## Ba2RhCu [R3m]
r²SCAN+rVV10 results
unscreened plasma energy of free electrons: 2.03 eV
least unscreened plasma energy over polarisations: 1.77 eV
lowest plasmon: 7.62 eV
sunlight absorbed by an opaque piece: 52 %
daylight through a 10 nm film: 34 %
width of hyperbolic range: 0.00 eV

## SrRhPtAl5 [Imm2]
r2SCAN results
unscreened plasma energy of free electrons: 4.87 eV
least unscreened plasma energy over polarisations: 4.04 eV
lowest plasmon: 14.88 eV
plasmonic quality −ε1/ε2 at 633 nm: 0.67
sunlight absorbed by an opaque piece: 37 %
daylight through a 10 nm film: 37 %

## AgAl5 [Pmmm]
r2SCAN results
unscreened plasma energy of free electrons: 9.63 eV
least unscreened plasma energy over polarisations: 8.67 eV
lowest plasmon: 15.62 eV
plasmonic quality −ε1/ε2 at 633 nm: 1.3
sunlight absorbed by an opaque piece: 14 %
daylight through a 10 nm film: 10 %

## Pd3GaAs [Pmc21]
r2SCAN results
unscreened plasma energy of free electrons: 4.10 eV
least unscreened plasma energy over polarisations: 3.12 eV
plasmonic quality −ε1/ε2 at 633 nm: 0.21
sunlight absorbed by an opaque piece: 38 %
daylight through a 10 nm film: 25 %
width of hyperbolic range: 0.00 eV